Computed values

DFT (PBEsol) gives a (010) slab of Ti₂Al₅Ge (space group Cmmm) a surface energy of 1.71 J m⁻².

r2SCAN+rVV10 predicts that the (10-11) surface of Na6Bi2O (space group R-3) (remark: perhaps lowered by a distortion) has a surface energy of 0.40 J m⁻².

r2SCAN meta-GGA predicts that a (110) slab of Cu₆Al₁₉S₃₂ (space group P-42m) has a surface energy of 0.66 J m⁻².

r2SCAN meta-GGA gives the (110) surface of Sc2Fe2RuAl (space group C2/m) a surface energy of 2.01 J m⁻².

r2SCAN meta-GGA gives a (001) slab of Hf₆AgC₄S₄ (space group P2/m) a surface energy of 0.46 J m⁻².

r2SCAN meta-GGA predicts that the (010) surface of Ga4GeBiAs2 (space group Pmm2) has a surface energy of 0.58 J m⁻².

r2SCAN meta-GGA predicts that a (001) slab of NaLiO (space group P4/nmm) has a surface energy of 0.51 J m⁻².

r2SCAN meta-GGA predicts that the (151) surface of Pt8Al (space group Cmmm) has a surface energy of 1.80 J m⁻².

r2SCAN+rVV10 gives a (112) slab of (CO₂)(TeF₆) (space group P-1) a surface energy of 0.11 J m⁻².

r2SCAN meta-GGA predicts that the (11-21) surface of ScPb2 (space group P6222) has a surface energy of 0.61 J m⁻².

r2SCAN+rVV10 gives a (010) slab of Ga₂SeS (space group Pmn2₁) a surface energy of 0.51 J m⁻².

r2SCAN+rVV10 gives a (001) slab of Er₂RhSi₃ (space group Fmmm) a surface energy of 1.98 J m⁻².

r2SCAN meta-GGA gives a (20-1) slab of Nb₃O₇ (space group C2/m) a surface energy of 0.85 J m⁻².

r2SCAN meta-GGA gives a (11-20) slab of Mg₁₆Se₁₃S₃ (space group P6₃/mmc) a surface energy of 0.69 J m⁻².

r2SCAN meta-GGA predicts that the (110) surface of CsTaP2 (space group C2/c) has a surface energy of 0.14 J m⁻².

r2SCAN meta-GGA gives a (2-1-11) slab of Zn₆Ga₂O₉ (space group P-31m) a surface energy of 1.06 J m⁻².